At the rev-vdW-DF2 level, the band of the symmetric C-H stretch of CH3 bonded to C (one mode per cell) at the reacting site after the step O-H* + Si(nPr)Cl3 → O-Si(nPr)Cl2* + HCl on hydroxyl-covered (0001) face of alpha-Al<sub>2</sub>O<sub>3</sub> with 15.3 bridged OH groups/nm² (1.4 nm² supercell) (remark: such values missed their lab check in r2SCAN+rVV10; the product may have lower forms) shows a harmonic frequency of 2915 cm^-1.
At the DD-PBE0 on HSE06 geometries level, Ga-site Ir in GaAs (gallium(III) arsenide) (charge +1, spin 1/2, about C3v symmetry, nucleus: Ir with 4 As at 2.38 to 2.40 Å, part of the defect and with the most spin) (remark: transition-metal guests' couplings missed their lab check; sensitive to the k-mesh; much of the isotropic part may be the PAW potential's error; the PAW potential made test molecules' isotropic parts too large; the orbital term is left out, and may be large; the isotropic part lacks core polarization) shows a ¹⁹³Ir isotropic hyperfine parameter a of -22.1 MHz.
At the transition-state theory on PBEsol with r2SCAN+rVV10's prefactor level, an isolated Al adatom on Ir(111) under 3% biaxial compressive strain (remark: not checked against measurements) shows a hopping rate per path in the easiest direction at 25 °C of 5.4e+09 s⁻¹, a hopping rate per path in the easiest direction at 100 °C of 2e+10 s⁻¹ and a hopping rate per path in the easiest direction at 250 °C of 9.3e+10 s⁻¹.
According to r2SCAN+rVV10, the etch step Br2(g) → Br (held as an anion, near the surface but with no covalent bond to it) + Br (on the site's own Si and its neighbour Si), with the surface's Si-Si (the named bond) parted (the first reaction of Br2 near the Si-Si chain bond of (*Si)(*SiH)SiBr2; once the site has reacted with 1 HBr) on hydrogen-terminated silicon (110) with one Si-H bond per top-layer atom (1.25 nm² supercell) has a change in zero-point energy from the adsorbed reactant to the transition state of -0.02 eV, a vibrational zero-point correction to the saddle-point energy relative to the infinitely separated reactants of 0.00 eV, a ΔZPE_ads (before reaction) of 0.01 eV and a ΔZPE_rxn (separated reactants → product) of 0.02 eV.
At the r2SCAN on r2SCAN+rVV10 geometries level, intact adsorbed NF3 on bare monoclinic HfO2(-111) (coverage 0.76 per nm²) (remark: at best metastable, as a reacted form is lower) shows a vacuum-level shift upon adsorption (vs. the adsorbate-free surface) of -0.16 eV.
At the rev-vdW-DF2 level, the decomposition of surface-bound CH<sub>3</sub>OH to surface-bound CH<sub>2</sub>OH and H on Rh(211) with 5.6 coadsorbed Cl atoms per nm² (1.07 nm² surface supercell) (remark: the barrier may be too high, as the path starts above the reactants' lowest state) shows a r(C···H) of the scissile bond in the transition structure of 1.56 Å, a magnitude of the imaginary frequency at the transition state in the rigid-slab approximation of 856 cm^-1, a net QTAIM charge on the adsorbate in the transition state of 0.13 e and a ZPE difference between transition state and initial state of -0.17 eV.
According to HSE06 ΔSCF on r2SCAN+rVV10 geometries, a surface Ti atom (bonded to 6 O; 1.5 Å below the adsorbate-free surface's top heavy atom) beside intact adsorbed EtCOOH on hydroxylated anatase TiO2(001), with 4.7 terminal OH per nm² (coverage 0.78 per nm²) (remark: the real surface's full reconstruction is left out; less sure for a transition metal in a compound) has an E<sub>B</sub>(Ti 2p3/2) − E<sub>B</sub>(substrate Ti 2p3/2) of -0.52 eV.
At the transition-state theory on r2SCAN+rVV10 level, the reaction Mg-O + NH3 → Mg-NH2 + H-O of one molecule with one Mg-O bond in amorphous-phase MgSiO<sub>3</sub> (attack at Mg in 4-fold O coordination, breaking a typical 1.96 Å bond to O, which has 1 Si and 3 Mg nearest neighbors and bond angles of 90°, 95° and 156° with that bond) (remark: not checked against measurements; a learned potential made the glass; other bonds change too; the search is unsure in glasses with a metal; the attacked bond doesn't fully break; no tunnelling or back reaction) shows a log10 of the first-order rate constant in s⁻¹ at 400 °C for a molecule adjacent to the bond of 3.8, a log10 of the number of reactions per bond per second at 400 °C when equilibrated with the gas at 1 bar of -11.2, a log10 of the first-order rate constant in s⁻¹ at 900 °C for a molecule adjacent to the bond of 8.1 and a log10 of the number of reactions per bond per second at 900 °C when equilibrated with the gas at 1 bar of -4.1.
According to r2SCAN+rVV10, a loss peak (mostly the antisymmetric deformation of CH3 bonded to Si) in the infrared difference spectrum (after less before, reacting groups only, field normal to the surface, 20 cm-1 line width) of the step O-SiMe3* + MgCp2 → O-Mg(C5H5)* + Si(C5H5)Me3 (earlier: SiMe3(NMe2) binds at O-H and loses NMe2 as HNMe2) on α-cristobalite SiO<sub>2</sub>(101) surface with 4.9 single silanol groups per nm² (1.6 nm² supercell) (remark: not checked against measurements; the product may have lower forms) has a lost infrared intensity, normalised to one cell and quoted for a single line of matching height of 6.9 km/mol.
According to r2SCAN meta-GGA, a pair made of Hf-site Ti and Hf-site Ga in ordered Hf<sub>0.5</sub>Zr<sub>0.5</sub>O<sub>2</sub> in No. 7 (polar orthorhombic phase, Hf and Zr in alternate (001) planes, charge -1, atom: Ti with 7 O at 1.80 to 2.46 Å, part of the defect) has a ground-state partial charge on titanium from Bader analysis of 2.31 e.
According to transition-state theory on HSE06-D3(BJ)//r2SCAN+rVV10, the reaction SiH4(g) → SiH3* + H* (dissociative adsorption; SiH3 goes to the Sb atom and H to the Al atom) at two bonded surface atoms (bare Al and bare Sb) on unpassivated clean AlSb(110) surface (surface cell area 1.61 nm²) (remark: r2SCAN+rVV10 missed its lab check on barriers) has a log₁₀ of the rate of crossing the barrier from the gas, per free site, in s⁻¹, at p = 1 Torr and T = 400 °C of -1.7, a log₁₀ of the rate of crossing the barrier from the gas, per free site, in s⁻¹, at p = 1 Torr and T = 550 °C of -0.8, a log₁₀ of the rate of crossing the barrier from the gas, per free site, in s⁻¹, at p = 1 Torr and T = 700 °C of -0.1, a log10 of the surface reaction rate constant in s⁻¹, starting from the adsorbed state, at 400 °C of 4.0, a log10 of the surface reaction rate constant in s⁻¹, starting from the adsorbed state, at 550 °C of 5.5 and a log10 of the surface reaction rate constant in s⁻¹, starting from the adsorbed state, at 700 °C of 6.5.
According to HSE06 on r2SCAN+rVV10 geometries, t-phase HfO<sub>2</sub> (space group P42/nmc) with 3.12 cation% Ba and 3.12 cation% Mo (stress-free, Hf<sub>30</sub>BaMoO<sub>64</sub> SQS supercell, one configuration) (remark: not checked against measurements) has a calculated E<sub>gap</sub> (counting any defect levels) of 3.57 eV.
According to HSE06 on r2SCAN geometries, an O atom (bonded to 1 In and 2 Ga; 2.78 Å from the defect) at an O vacancy holding one H (charge +1; as H on metal; the missing O was bonded to 1 In and 2 Ga; nearest metals Ga at 1.8 Å, In at 2.2 Å, Ga at 2.5 Å, Ga at 3.4 Å and Ga at 3.8 Å) in a-InGaZnO (In:Ga:Zn = 2:3:1) (remark: such values missed their lab check; a learned potential made the glass; the sign means little, as η is near 1) has a C_Q(¹⁷O) of 4.45 MHz.
At the r2SCAN meta-GGA level, a missing O atom with H added near the Al<sub>2</sub>O<sub>3</sub>/4H-SiC(0001) interface (0.8 Å into a-Al<sub>2</sub>O<sub>3</sub> from interface 1 (a-Al<sub>2</sub>O<sub>3</sub> on Si-face (0001) 4H-SiC)) (remark: one site in one model; includes a wider rearrangement of the stack; involves a charge that breaks a bond of the interface's own; not checked against measurements) shows a binding energy (positive if bound) relative to interstitial H 4.6 Å into the amorphous Al2O3 (Fermi level at mid-gap of 4H-SiC) of -0.35 eV and a binding energy (positive if bound) relative to interstitial H 4.6 Å into the amorphous Al2O3 (Fermi level at the CBM of 4H-SiC) of -2.64 eV.
According to r2SCAN on HSE06 geometries, a pair made of a native C interstitial and Si-site vanadium in 4H-silicon carbide (4H polytype, charge +2, spin 1/2, on the quasi-cubic site of Si, about Cs symmetry, nucleus: C with 2 C at 1.44 to 1.46 Å and 1 V at 1.78 Å, part of the defect, 1.78 Å from the atom with the most spin) (remark: in a test radical the isotropic part was over 25% off the all-electron value) has an isotropic ¹³C hyperfine coupling constant of 51.7 MHz and a ¹³C anisotropic hyperfine parameter b (A∥ = a + 2b) of 25.9 MHz.
At the r2SCAN+rVV10 level, a SnGeSSe monolayer of the SnS structure type whose top side carries Ge and S and whose bottom side carries Sn and Se (PE phase, fixed FE cell) (remark: not checked against measurements) shows a relative energy E<sub>rel</sub> with the polar configuration as reference of 603.44 meV per 4-atom cell.